- lanthanum copper oxide LaCuO3 (R-3c, No. 167), Mg_La, 25% Mg substitution: SCAN+rVV10 near-Fermi-level density of states (DOS, window half-width ≈ 0.4 eV) 0.265 states/eV per atom
- Mn-Al compound MnAl12 (Im-3, No. 204), Co_Mn, on 1 of 4 sublattice sites: DFT (PBEsol) near-Fermi-level density of states (DOS, window half-width ≈ 0.4 eV) 0.311 states/eV per atom
- MgPt5As (P4/mmm), Sb substituting for As, 1 in 4: MS0 near-Fermi-level density of states (DOS, window half-width ≈ 0.4 eV) 0.408 states/eV per atom
- Fe7Ir (I4/mmm), neutral Fe vacancy (site 2 of 3), 32-atom cell: r2SCAN+rVV10 near-Fermi-level density of states (DOS, window half-width ≈ 0.4 eV) 0.650 states/eV per atom, near-E_F spin polarization -48.24 %, net spin magnetic moment per cell 77.95 μB, largest atomic spin magnetic moment 3.023 μB
- hafnium copper antimonide Hf5CuSb3 (P63/mcm, No. 193), neutral Hf_Sb, calculated in a cell of 36 atoms: r2SCAN+D3(BJ)-ATM near-Fermi-level density of states (DOS, window half-width ≈ 0.4 eV) 0.571 states/eV per atom
- zirconium gallium nitride Zr2GaN (P63/mmc, No. 194), Pb_Zr, on 1 of 16 sublattice sites: TM near-Fermi-level density of states (DOS, window half-width ≈ 0.4 eV) 0.401 states/eV per atom
- cobalt gallium germanide Co3GaGe2 (P6/mmm, No. 191), neutral v_Ge, calculated in a cell of 36 atoms: DFT-LDA near-Fermi-level density of states (DOS, window half-width ≈ 0.4 eV) 0.980 states/eV per atom, near-E_F spin polarization -32.44 %, largest atomic spin magnetic moment 0.827 μB
- PdNi5PtGe4 (P3m1), In substituting for Ge (8-fold site), 1 in 12: SG4 near-Fermi-level density of states (DOS, window half-width ≈ 0.4 eV) 0.551 states/eV per atom
- Ba-Ag-Ga-Sn compound BaAg2GaSn (P4/nmm, No. 129): r2SCAN+SOC near-Fermi-level density of states (DOS, window half-width ≈ 0.4 eV) 0.458 states/eV per atom
- Nb-Fe compound Nb2Fe (I4/mcm, No. 140), Co_Fe, on 1 of 8 sublattice sites: HISS near-Fermi-level density of states (DOS, window half-width ≈ 0.4 eV) 0.662 states/eV per atom
- iron cobalt phosphide FeCoP4 (P2/m, No. 10), neutral v_Fe, calculated in a cell of 24 atoms: DFT (PBEsol) near-Fermi-level density of states (DOS, window half-width ≈ 0.4 eV) 0.274 states/eV per atom, near-E_F spin polarization 1.66 %, net spin magnetic moment per cell 0.299 μB, largest atomic spin magnetic moment 0.115 μB
- Ca4La (R-3m): MS-PBEl near-Fermi-level density of states (DOS, window half-width ≈ 0.4 eV) 1.233 states/eV per atom
- Pt-Cu-Al compound Pt3Cu2Al3 (P4mm, No. 99), neutral v_Cu (next to 4 Al and 8 Pt), calculated in a cell of 32 atoms: DFT-LDA near-Fermi-level density of states (DOS, window half-width ≈ 0.4 eV) 0.379 states/eV per atom
- La-Zn-Al compound La2Zn2Al3 (Cmcm, No. 63), Y_La (12-fold site), 25% Y substitution: HSE06 hybrid DFT near-Fermi-level density of states (DOS, window half-width ≈ 0.4 eV) 0.391 states/eV per atom
- Chevrel-phase KMo6S8, Cl_S (3-fold site), on 1 of 16 sublattice sites: r2SCAN meta-GGA near-Fermi-level density of states (DOS, window half-width ≈ 0.4 eV) 0.533 states/eV per atom
- yttrium zirconium antimonide YZrSb (I4/mmm, No. 139), neutral v_Zr, calculated in a cell of 30 atoms: r2SCAN+SOC near-Fermi-level density of states (DOS, window half-width ≈ 0.4 eV) 0.908 states/eV per atom
- Nb5Se4 (I4/m): HSE06 hybrid DFT near-Fermi-level density of states (DOS, window half-width ≈ 0.4 eV) 0.412 states/eV per atom
- L12 TaRh3 (Pm-3m), Zr substituting for Ta, 1 in 8: vdW-DF3-opt2 near-Fermi-level density of states (DOS, window half-width ≈ 0.4 eV) 0.655 states/eV per atom
- Mg-Ni-Sn compound Mg14NiSn (Amm2, No. 38), neutral v_Mg (site 1 of 7), calculated in a cell of 32 atoms: TPSS near-Fermi-level density of states (DOS, window half-width ≈ 0.4 eV) 0.406 states/eV per atom
- Rh-Co-Cu-Al compound RhCoCu2Al6 (P3m1, No. 156): DFT-LDA near-Fermi-level density of states (DOS, window half-width ≈ 0.4 eV) 0.344 states/eV per atom
- MAX-phase Zr2InN, Se_N, on 1 of 8 sublattice sites: r2SCAN meta-GGA near-Fermi-level density of states (DOS, window half-width ≈ 0.4 eV) 0.411 states/eV per atom
- calcium palladium arsenide Ca2Pd6As3 (P31m, No. 157), neutral Ca_Pd (10-fold site), calculated in a cell of 33 atoms: DFT (PBEsol) near-Fermi-level density of states (DOS, window half-width ≈ 0.4 eV) 0.367 states/eV per atom
- Zr3S4Te2 (P3m1), neutral S vacancy (site 2 of 4), 36-atom cell: rev-vdW-DF2 near-Fermi-level density of states (DOS, window half-width ≈ 0.4 eV) 0.363 states/eV per atom
- titanium silicide Ti2Si3 (Fmmm, No. 69): HSEsol near-Fermi-level density of states (DOS, window half-width ≈ 0.4 eV) 0.248 states/eV per atom
- As3 Nb4 P3 Ta2 (Cm, No. 8), neutral v_Nb (site 4 of 4), calculated in a cell of 36 atoms: HSE06 hybrid DFT near-Fermi-level density of states (DOS, window half-width ≈ 0.4 eV) 0.271 states/eV per atom
- La4Zr3TiSi4 (I-42m): SCAN+rVV10 near-Fermi-level density of states (DOS, window half-width ≈ 0.4 eV) 1.107 states/eV per atom, mixing enthalpy with respect to P4/nmm LaZrSi and P4/nmm LaTiSi 8.182 meV/atom
- tantalum vanadium silicide Ta2VSi2 (P4/mbm, No. 127): DFT (PBEsol) near-Fermi-level density of states (DOS, window half-width ≈ 0.4 eV) 0.639 states/eV per atom
- Ni-Zn compound Ni3Zn4 (P63/m, No. 176), neutral v_Ni, calculated in a cell of 28 atoms: WC near-Fermi-level density of states (DOS, window half-width ≈ 0.4 eV) 0.551 states/eV per atom
- C4 Si1 Ta1 Ti2 (P3m1, No. 156), N_C (next to 3 Si and 1 Ta), on 1 of 16 sublattice sites: rev-vdW-DF2 near-Fermi-level density of states (DOS, window half-width ≈ 0.4 eV) 0.250 states/eV per atom
- S4 Se4 Sn1 W3 (Pm, No. 6), Cl_S (site 1 of 4), on 1 of 8 sublattice sites: r2SCAN meta-GGA near-Fermi-level density of states (DOS, window half-width ≈ 0.4 eV) 0.239 states/eV per atom
- Hf-Zr-Au-Ag compound HfZrAuAg (P4mm, No. 99), neutral v_Hf, calculated in a cell of 32 atoms: OFR2 near-Fermi-level density of states (DOS, window half-width ≈ 0.4 eV) 0.602 states/eV per atom
- Zr3TiC2Sn2 (P3m1): DFT-LDA near-Fermi-level density of states (DOS, window half-width ≈ 0.4 eV) 0.432 states/eV per atom